{"formula": "Ru", "sg": "P6₃/mmc", "case": "foreign Cu atom on the (0001) crystal face, substitutional Cu on an edge Ru site of the close-packed B-type step ({111}-like microfacet), one solute atom per 8.1 Å of step, unreconstructed stepped (01-19) surface, alternating A- and B-type steps, average terrace width 10.5 Å", "xc": "DFT-PBEsol", "remark": "converged only to about 0.04 eV", "work function minus that of the bare surface [eV]": 0.00}
{"formula": "anatase-phase TiO₂", "case": "P41212 phase, (001) film, biaxial strain of +3%", "xc": "DD-PBE0 on r2SCAN+rVV10 geometries", "remark": "not checked against measurements", "theoretical energy gap [eV]": 3.39}
{"formula": "bixbyite-structure In₂O₃(111) fluorinated to 3.4 F per nm²", "case": "reaction In* + 3 F* + 2 SiBr4(g) → In vacancy + InFBr2(g) + 2 SiFBr3(g) at a top In atom (originally bonded to 3 O and 3 F), in-plane supercell area: 1.78 nm2", "xc": "ωB97M-V//r2SCAN+rVV10", "remark": "r2SCAN+rVV10 missed its lab check on which materials etch", "overall reaction energy, normalised to the number of atoms removed [eV]": 3.86}
{"formula": "gaseous Nb(CH3O)5", "case": "10 Pa in 100 Pa of N2", "xc": "PBE0-D3(BJ)", "remark": "not checked against measurements", "common logarithm of the equilibrium monomer content at 100 °C, as a fraction of formula units": -0.9, "common logarithm of the equilibrium monomer content at 200 °C, as a fraction of formula units": 0.0, "common logarithm of the equilibrium monomer content at 300 °C, as a fraction of formula units": 0.0, "common logarithm of the equilibrium monomer content at 400 °C, as a fraction of formula units": 0.0}
{"formula": "α-quartz SiO2", "sg": "P3221", "case": "F on O's site next to a vacancy of Si, charge -1", "xc": "DFT (r2SCAN)", "remark": "such values missed their lab check", "O 1s XPS binding energy shift from the pristine host (initial-state approximation, one atom 1.9 Å away from the defect center) [eV]": -2.42, "O 1s XPS binding energy shift from the pristine host (initial-state approximation, one atom 2.3 Å away from the defect center) [eV]": 0.89, "O 1s XPS binding energy shift from the pristine host (initial-state approximation, one atom 2.6 Å away from the defect center) [eV]": 0.90, "initial-state O 1s core-level binding-energy shift relative to the perfect crystal (single atom 2.9 Å from the defect center, lower value of the 2 inequivalent sites at that distance) [eV]": -0.74, "O 1s BE shift vs. defect-free bulk in the initial-state approximation (single atom 2.9 Å from the defect centre, higher-valued of 2 environments at this distance) [eV]": -0.60, "O 1s XPS binding energy shift from the pristine host (initial-state approximation, one atom 3.3 Å away from the defect center) [eV]": -0.62}
{"formula": "pristine Mo(110)", "case": "ordered monolayer of the phosphonic acid C11H25O3P (R-PO(OH)2 → RPO3H* + ½ H2, R = undecyl)", "xc": "optB88-vdW on rev-vdW-DF2 geometries", "remark": "not checked against measurements; a small difference, which magnifies errors", "reaction energy per additional molecule as coverage goes from 3.58 to 4.09 nm⁻² (negative if favourable) [eV]": -5.2, "reaction energy per additional molecule as coverage goes from 4.09 to 4.77 nm⁻² (negative if favourable) [eV]": -4.9}
{"formula": "ZrO₂(001) thin-film capacitor (monoclinic P21/c phase, Mo(110) electrodes, short-circuited)", "case": "8 cation planes thick, clamped to the polar phase's lattice, twofold axis a along the polar phase's long axis, bcc Mo strained to fit the film, abrupt single-domain model", "xc": "HSE06 band edges on the r2SCAN+rVV10 line-up", "remark": "this method missed its lab check", "electron barrier height averaged over both interfaces [eV]": 1.32, "two-interface average hole barrier Φ_h [eV]": 3.96}
{"formula": "pristine W(110)", "case": "C atom (in C2H5S; bonded to 3 H and C) of the adsorbed product of the step EtSH → SEt* + H* (EtSH dissociates at a bond to H), surface coverage 0.88 nm⁻²", "xc": "RPBE ΔSCF on r2SCAN+rVV10 geometries", "remark": "not checked against measurements; the product may have lower forms", "core-level C 1s binding-energy shift (relative to C bonded to 3 H and C in gaseous EtSH, after adding the adsorbate-free surface's work function) [eV]": -1.08}